indium selenide In₃Se₂ in R3̄m by r2SCAN meta-GGA → rms group velocity of electrons at the Fermi energy 7.64 10⁵ m/s, ħω_p,a 3.66 eV, unscreened plasma frequency along b 3.66 eV, plasma frequency for light polarized along c 3.51 eV
Y3TaN4 in Cmmm by r2SCAN meta-GGA → rms group velocity of electrons at the Fermi energy 7.78 10⁵ m/s, ħω_p,a 4.80 eV, unscreened plasma frequency along b 5.38 eV, plasma frequency for light polarized along c 5.09 eV
Rh₄Si₃As in Pm by r2SCAN meta-GGA → rms group velocity of electrons at the Fermi energy 5.84 10⁵ m/s, ħω_p,a 1.65 eV, unscreened plasma frequency along b 5.16 eV, plasma frequency for light polarized along c 2.33 eV
intermetallic MgBe₂ in P6/mmm by r2SCAN meta-GGA → rms group velocity of electrons at the Fermi energy 9.54 10⁵ m/s
W₃Nb₅Na₃K₅O₂₄ in P1 by r2SCAN meta-GGA → rms group velocity of electrons at the Fermi energy 5.93 10⁵ m/s, ħω_p,a 3.34 eV, unscreened plasma frequency along b 3.47 eV, plasma frequency for light polarized along c 3.35 eV
sodium strontium nitride Na₂Sr₄N in I4₁/amd by r2SCAN meta-GGA → rms group velocity of electrons at the Fermi energy 3.60 10⁵ m/s, ħω_p,a 2.47 eV, unscreened plasma frequency along b 2.47 eV, plasma frequency for light polarized along c 1.97 eV
hafnium copper silicide Hf₃Cu₄Si₂ in P6̄2m by r2SCAN meta-GGA → rms group velocity of electrons at the Fermi energy 3.14 10⁵ m/s, ħω_p,a 2.45 eV, unscreened plasma frequency along b 2.45 eV, plasma frequency for light polarized along c 2.51 eV
MnP-type IrSi by r2SCAN meta-GGA → rms group velocity of electrons at the Fermi energy 4.96 10⁵ m/s, ħω_p,a 1.84 eV, unscreened plasma frequency along b 5.66 eV, plasma frequency for light polarized along c 2.95 eV
MoOs3 in P63/mmc by r2SCAN meta-GGA → rms group velocity of electrons at the Fermi energy 5.40 10⁵ m/s, ħω_p,a 5.25 eV, unscreened plasma frequency along b 5.25 eV, plasma frequency for light polarized along c 8.27 eV
C49 HfSi2 in Cmcm by r2SCAN meta-GGA → rms group velocity of electrons at the Fermi energy 6.67 10⁵ m/s, ħω_p,a 4.16 eV, unscreened plasma frequency along b 2.66 eV, plasma frequency for light polarized along c 4.67 eV
vanadium carbide V₃C in Cmcm by r2SCAN meta-GGA → rms group velocity of electrons at the Fermi energy 3.80 10⁵ m/s, ħω_p,a 3.92 eV, unscreened plasma frequency along b 4.12 eV, plasma frequency for light polarized along c 3.84 eV
intermetallic V₂MoRe in Fm3̄m by r2SCAN meta-GGA → rms group velocity of electrons at the Fermi energy 7.60 10⁵ m/s, ħω_p,a 7.04 eV, unscreened plasma frequency along b 7.04 eV, plasma frequency for light polarized along c 7.04 eV